Simulation summary

| crystal | space group | theory | result |
|---|---|---|---|
| FeSiTi | Amm2, no. 38 | r2SCAN meta-GGA | log moment slope with log volume 2.14; hydrostatic bulk modulus 157 GPa |
| Br₈NaSc₃ | Cmc2₁, no. 36 | r2SCAN+rVV10 | mean Bader charge (Na) 0.87 e; mean Bader charge (Sc) 1.69 e; mean Bader charge (Br) -0.74 e |
| tetragonal magnesium dihydride | - | r2SCAN meta-GGA | hole mass (in the ab plane) 0.99 m_e; hole mass (along c) 6.6 m_e |
| Br₄FK₅ | I4/mmm, no. 139 | r2SCAN+rVV10 | energy above hull 71 meV/atom; cohesive energy 3.25 eV/atom; density 2.75 g/cm³ |
| AlVO4 | C2/m | r2SCAN meta-GGA | bulk over shear modulus 2.01; longitudinal sound speed 8.88 km/s; transverse sound speed 4.86 km/s; mean sound speed 5.42 km/s; Debye temperature 734 K; minimum lattice thermal conductivity 2.1 W/(m K) |
| GaGe₂Pt₇ | I4/mmm, no. 139 | r2SCAN meta-GGA | width of hyperbolic range 0.00 eV; mean interband ε2 from 800 to 2500 nm 44 |
| Au₂MoTi₂ | Cmmm, no. 65 | r2SCAN meta-GGA | reflectance (450 nm) 56 %; reflectance (550 nm) 61 %; reflectance (633 nm) 59 %; reflectance (650 nm) 58 % |
| K5NaO2Cl2 | Amm2 | r2SCAN+rVV10 | mean Bader charge (K) 0.80 e; mean Bader charge (Na) 0.83 e; mean Bader charge (O) -1.54 e; mean Bader charge (Cl) -0.87 e |
| BaSn₃Zn | I4mm, no. 107 | r2SCAN meta-GGA | elastic constant (C11) 63.4 GPa; elastic constant (C12) 51.7 GPa; elastic constant (C13) 26.3 GPa; elastic constant (C33) 78.7 GPa; elastic constant (C44) 26.0 GPa; elastic constant (C66) 12.3 GPa |
| Ba₂Bi₄Sb | I4/mmm, no. 139 | r2SCAN+rVV10 | states at the Fermi level 0.62 per eV per atom |
| HoErAc2O6 | P21/c | r2SCAN meta-GGA | electron effective mass 0.36 electron masses |
| TiTaFe4 | F-43m | r2SCAN meta-GGA | reflectance (450 nm) 54 %; reflectance (550 nm) 60 %; reflectance (633 nm) 62 %; reflectance (650 nm) 63 % |